First-principles data

Task: estimate the DD-RSH-CAM result for an interstitial H atom (Hᵢ) in zinc-blende InSb [F4̄3m].
Answer: distance from the H atom to its nearest neighbour, Sb (charge +1) 1.75 Å

Q: What does rev-vdW-DF2 give for CH₃CH₂CH₃* → CH₃CHCH₃* + H* on the Mo/Si-terminated (110) surface of tetragonal MoSi₂?
A: The C-H distance in the transition state (breaking bond) is 1.80 Å, the magnitude of the transition state's imaginary frequency (rigid slab) is 484 cm-1, the net Bader charge on the adsorbate in the transition state is -0.54 e and the zero-point correction to the forward barrier is -0.14 eV.